LaIr3 (R-3m, no. 166) by r2SCAN => bulk modulus B 198 GPa
K2InH2(BH4) (P2_1/c, no. 14) by r2SCANh => computed minimum direct energy gap 1.86 eV, theoretical density 2.07 g/cm3, energy above the convex hull of competing phases 29 meV/atom
CuAs2O6 (P-31m, no. 162) by PBEsol => maximum on-site magnetic moment 0.67 μ_B, J_s 0.13 T, absolute spin polarisation at the Fermi level 100 %, E(lowest non-FM order) − E(FM) 17 meV per magnetic atom
perovskite LuGaO3 (Pnma, no. 62) by HSE06 => total magnetic moment per atom 0.00 μB/atom
CsNa3Th2F12 (R3, no. 146) by r2SCAN => bulk modulus B 22 GPa
KMn2F6 (C2, no. 5) by r2SCAN => theoretical density 3.28 g/cm3, energy above the convex hull of competing phases 31 meV/atom, cohesion energy 4.34 eV atom⁻¹
SrMg2As2 (P-3m1) by derived from G₀W₀@HSE06 => band gap increase from HSE06 to G0W0 0.56 eV
NaIr2As2 (I4/mmm, no. 139) by r2SCAN+rVV10 => enthalpy of formation -0.39 eV atom⁻¹
Nb5Al3B (P6_3/mcm, no. 193) by r2SCAN => mean atomic volume 15.9 Å³ per atom
Li5SbO5 (C2/m, no. 12) by PBE => total magnetic moment per atom 0.00 μB/atom
Th2Re3Mn (P6_3/mmc, no. 194) by r2SCAN => bulk modulus B 164 GPa
Y3ScIn4 (Im-3m, no. 229) by PBE => elastic shear modulus 20.9 GPa, elastic modulus (E) 56 GPa
Sr3Fe2O5Cl2 (I4/mmm, no. 139) by r2SCAN => theoretical density 4.69 g/cm3, energy above the convex hull of competing phases -22 meV/atom, cohesion energy 5.16 eV atom⁻¹
KEuO2 (I-42d, no. 122) by PBE => total magnetic moment per atom 1.50 μB/atom
BaSb (P63/mmc) by r2SCAN+rVV10 => enthalpy of formation -1.20 eV atom⁻¹
K2NiF5 (P4/mmm) by HSE06 => computed minimum direct energy gap 3.56 eV, theoretical density 2.88 g/cm3
Mg3SbAs (C2/c) by r2SCAN+rVV10 => theoretical density 3.50 g/cm3, energy above the convex hull of competing phases 35 meV/atom, cohesion energy 2.86 eV atom⁻¹
Zr3Al3C5 (R3m) by r2SCAN => theoretical density 5.06 g/cm3, energy above the convex hull of competing phases 127 meV/atom, cohesion energy 6.55 eV atom⁻¹, DOS(E_F) 0.16 per eV per atom; vs measured: Zr3Al3C5 (P63/mmc): density 5.02 g/cm³ (ceramic)
NdNi4B (P6/mmm) by PBE (remark: 4f levels left out) => computed E_gap 0.00 eV
aluminium arsenate (AlAsO4) (C222_1, no. 20) by r2SCAN => theoretical density 3.03 g/cm3, energy above the convex hull of competing phases 12 meV/atom, cohesion energy 5.13 eV atom⁻¹; vs measured: AlAsO4 (alarsite, P3121): density 3.32 g/cm³
cadmium sulphate (CdSO4) (Cmcm, no. 63) by HSE06 => computed E_gap 4.99 eV
LuSF (P63/mmc) by r2SCAN+rVV10 => enthalpy of formation -3.25 eV atom⁻¹
LiYGe (P-62m) by PBE => total magnetic moment per atom 0.00 μB/atom
RbNiO2 (Cmcm, no. 63) by r2SCAN+rVV10 => mean atomic volume 18.8 Å³ per atom
Ba2AgNbO6 (Fm-3m, no. 225) by r2SCAN => maximum on-site magnetic moment 0.63 μ_B, J_s 0.00 T, E(lowest non-FM order) − E(FM) -104.8 meV per magnetic atom
KZn2(BO3)Cl2 (R32, no. 155) by HSE06 => computed minimum direct energy gap 5.99 eV
La2NdAu3Te3 (P-62m, no. 189) by PBE => enthalpy of formation -1.13 eV atom⁻¹
antiperovskite Ba3SnO by HSE06 => enthalpy of formation -1.50 eV atom⁻¹
La2CuRuO6 (P2_1/m, no. 11) by r2SCAN => mean atomic volume 12.5 Å³ per atom
Cs2NaH (R-3m) by r2SCAN+rVV10 => theoretical density 2.50 g/cm3
beryllium arsenide (Be3As2) (I-42d, no. 122) by HSE06 => computed minimum direct energy gap 1.12 eV
ThSbI (F-43m) by r2SCAN+rVV10 => mean atomic volume 35.7 Å³ per atom